Computed values

At the r²SCAN level, Zr4SeS (#12) shows an energy of mixing ΔE_mix (reference states: Zr2S and Zr2Se, both in space group P63/mmc) of 10.39 meV per atom. At the r²SCAN level, Zr8Se3S (#44) shows an energy of mixing ΔE_mix (reference states: Zr2S and Zr2Se, both in space group P63/mmc) of 6.204 meV per atom.